First-principles data

YAgO (P4/nmm) by r2SCAN meta-GGA (remark: without LO-TO splitting) => top optical phonon 546 cm-1
D03 Fe3Si, [001] axis strained uniaxially by -1.6% by HISS (remark: doubtful; without LO-TO splitting) => top optical phonon 322 cm-1